First-principles data

* monoclinic RbCe$_{2}$Cl$_{6}$ in #15: r2SCAN+U shifted to the HSE06 gap refractive index at 589 nm (at 26° from c) 1.68, refractive index at 589 nm (at 25° from b) 1.66, refractive index at 589 nm (at 5° from a) 1.69
* triclinic ZnGa$_{2}$SeS$_{3}$ in #1: r2SCAN shifted to the HSE06 gap refractive index at 589 nm (at 30° from b) 2.51, refractive index at 589 nm (at 34° from a) 2.51, refractive index at 589 nm (at 42° from c) 2.53
* orthorhombic C$_{4}$H$_{10}$N$_{2}$O$_{2}$ in #62: r2SCAN+rVV10 shifted to the HSE06 gap refractive index at 589 nm (along a) 1.44, refractive index at 589 nm (along b) 1.64, refractive index at 589 nm (along c) 1.50
* BaAgBiTe3 in P21/m: r2SCAN+rVV10 shifted to the HSE06 gap refractive index at 589 nm (at 25° from a) 4.06, refractive index at 589 nm (at 39° from c) 4.30, refractive index at 589 nm (along b) 4.61
* trigonal BaMgBiH in #156: r2SCAN shifted to the HSE06 gap with spin–orbit coupling refractive index at 589 nm (across c) 4.11, refractive index at 589 nm (along c) 3.56
* rhombohedral ordered CsMg$_{0.5}$Zn$_{0.5}$Cl$_{3}$ in #166: r2SCAN+rVV10 shifted to the HSE06 gap refractive index at 589 nm (across c) 1.77, refractive index at 589 nm (along c) 1.78
* tetragonal SmTbO$_{2}$Br$_{2}$ in #99: r2SCAN+rVV10 shifted to the HSE06 gap refractive index at 589 nm (across c) 2.08, refractive index at 589 nm (along c) 1.99
* stillwellite-type BaBPO$_{5}$: r2SCAN shifted to the HSE06 gap refractive index at 589 nm (across c) 1.66, refractive index at 589 nm (along c) 1.67
* triclinic KUH$_{2}$Br$_{8}$ in #2: r2SCAN+rVV10 shifted to the HSE06 gap refractive index at 589 nm (at 25° from a) 1.88, refractive index at 589 nm (at 31° from b) 1.89, refractive index at 589 nm (at 59° from c) 1.95
* double perovskite Sr$_{2}$NiUO$_{6}$: r2SCAN+U shifted to the HSE06 gap refractive index at 589 nm (at 11° from c) 2.11, refractive index at 589 nm (along b) 2.11, refractive index at 589 nm (at 24° from a) 2.13
* rhombohedral Ra$_{2}$BiTaO$_{6}$ in #148: r2SCAN shifted to the HSE06 gap with spin–orbit coupling refractive index at 589 nm (across c) 2.35, refractive index at 589 nm (along c) 2.34
* monoclinic AcPuN$_{3}$ in #12: r2SCAN shifted to the HSE06 gap refractive index at 589 nm (nearly perpendicular to the bc plane) 3.13, refractive index at 589 nm (along b) 3.59, refractive index at 589 nm (at 4° from c) 3.77
* triclinic C$_{16}$H$_{28}$O$_{2}$S$_{2}$Si$_{4}$ in #2: r2SCAN+rVV10 shifted to the HSE06 gap refractive index at 589 nm (at 23° from b) 1.59, refractive index at 589 nm (at 37° from a) 1.78, refractive index at 589 nm (at 18° from c) 1.80
* La2Hf2O5S2 in I4/mmm: r2SCAN shifted to the HSE06 gap refractive index at 589 nm (across c) 2.26, refractive index at 589 nm (along c) 2.23
* monoclinic RbCoScS$_{3}$ in #11: r2SCAN shifted to the HSE06 gap refractive index at 589 nm (at 28° from a) 2.09, refractive index at 589 nm (at 50° from c) 2.46, refractive index at 589 nm (along b) 2.48
* monoclinic Sr$_{2}$ZnBiN in #11: r2SCAN+rVV10 shifted to the HSE06 gap refractive index at 589 nm (at 7° from c) 3.38, refractive index at 589 nm (along b) 4.03, refractive index at 589 nm (nearly perpendicular to the bc plane) 3.98